Calculated properties

| crystal | case | method | remark | permeation barrier (highest point on the lowest-barrier path through the glass, relative to the free gas) [eV] | Ea for diffusion (highest transition state on the easiest route through the glass vs. the most stable site) [eV] |
|---|---|---|---|---|---|
| vitreous GeS2 | one HCl molecule, single-cell bottleneck, center-to-nearest-atom distance 2.56 Å in the pristine glass, closest approach 1.97 Å between H and S | rev-vdW-DF2 on r²SCAN+rVV10 geometries | not checked against measurements; a learned potential made the glass; for the intact gas, which may also react with the glass | 0.55 | 0.98 |